{"compound": "TiO2-II", "space_group": "Pbcn", "system": "+1.2% uniaxial strain along [010]", "method": "r2SCAN", "static ε_r": 63.7, "measured": "unstrained TiO2 (rutile, P42/mnm): static permittivity 100 (298 K)"}
{"compound": "monoclinic CaK₂IBr₃", "space_group": "Cm", "system": "+3% uniaxial strain along [010]", "method": "PBEsol", "static ε_r": 8.0}
{"compound": "NaLuSb2O6", "space_group": "R3", "method": "r2SCAN", "remark": "doubtful: two programs disagree under PBEsol", "static ε_r": 13.2}
{"compound": "BaSr2CaSe4", "space_group": "Cmmm", "system": "+1.5% biaxial strain in the (010) plane", "method": "PBEsol", "static ε_r": 12.9}
{"compound": "tetragonal InCu₂BSe₄", "space_group": "I-4", "method": "PBEsol", "remark": "doubtful", "static ε_r": 13.8}
{"compound": "rhombohedral ZnGaInO₄", "space_group": "R3m", "system": "+0.75% uniaxial strain along [1-100]", "method": "PBEsol", "remark": "doubtful", "static ε_r": 11.6}
{"compound": "orthorhombic AlMgAsO", "space_group": "Pca2₁", "method": "r2SCAN", "static ε_r": 11.3}
{"compound": "orthorhombic HgCdMg₂S₂Se₂", "space_group": "Pmm2", "system": "+1.5% biaxial strain in the (010) plane", "method": "PBEsol", "remark": "doubtful", "static ε_r": 10.7}
{"compound": "rhombohedral KClF₆", "space_group": "R-3", "system": "+1.5% uniaxial strain along [11-20]", "method": "r2SCAN", "static ε_r": 11.5}
{"compound": "rhombohedral Ag₆SrF₈", "space_group": "R-3", "system": "-1.5% uniaxial strain along [1-100]", "method": "r2SCAN", "remark": "doubtful: the cell may not be fully relaxed", "static ε_r": 10.4}
{"compound": "monoclinic VCsOCl₄", "space_group": "C2", "method": "PBEsol", "remark": "doubtful", "static ε_r": 6.8}
{"compound": "Sc2AlGaN4", "space_group": "R3m", "method": "r2SCAN", "static ε_r": 42.1}